- C17H12F3NO2 (P-1): r2SCAN+rVV10 shifted to the HSE06 gap refractive index at long wavelengths 1.77, electronic permittivity 3.14, refractive index at 589 nm 1.83, birefringence at long wavelengths 0.382, birefringence at 589 nm 0.451, Abbe number 17
- Ni3IrGe4 (Pm): r2SCAN resistivity times mean free path along worst axis 34.9 ×10⁻¹⁶ Ω m²
- RbPbAs (P6₃mc, no. 186): r2SCAN+rVV10 shifted to the HSE06 gap calculated onset above band gap 0.20 eV, onset of direct absorption at 10 per μm 1.65 eV, direct absorption at 589 nm 25 per μm, efficiency of an ideal solar cell 0.5 μm thick by direct absorption 18.2 %
- CsTl₂InCl₄ (P2/m, no. 10): HSE06 calculated band gap 3.06 eV
- ScMg₄Rh₅ (P4/mmm, no. 123): r2SCAN elastic constant (C11) 208 GPa, elastic constant (C12) 96.0 GPa, elastic constant (C13) 91.8 GPa, elastic constant (C33) 208 GPa, elastic constant (C44) 70.5 GPa, elastic constant (C66) 75.4 GPa
- W3Ni2N (P4132): r2SCAN electrons per atom (filled shells, W 5d) 4.8, band centre from the Fermi level (filled shells, W 5d) -3.33 eV, electrons per atom (filled shells, Ni 3d) 8.8, band centre from the Fermi level (filled shells, Ni 3d) -2.05 eV, electrons per atom (filled shells, N 2p) 4.0, band centre from the Fermi level (filled shells, N 2p) -7.32 eV
- Ba2PtCu (P21/m): r2SCAN interband ε2 (3 eV) 9.6, interband ε2 (5 eV) 4.2
- Ca₅Y₃Mn₃Ti₅O₂₄ (P1, no. 1): r2SCAN+U shifted to the HSE06 gap calculated onset above band gap 0.22 eV, onset of direct absorption at 10 per μm 2.32 eV, efficiency of an ideal solar cell 0.5 μm thick by direct absorption 18.7 %